First-principles data

orthorhombic Ca4Sn3Ge (No. 25), partner: GaN(10-10), face: (0 0 1); r2SCAN+rVV10; r2SCAN+rVV10 work of adhesion to GaN(10−10): 1.28 J m⁻²; adhesion-to-cohesion ratio for contact with GaN(10−10) at the r²SCAN-rVV10 level: 1.16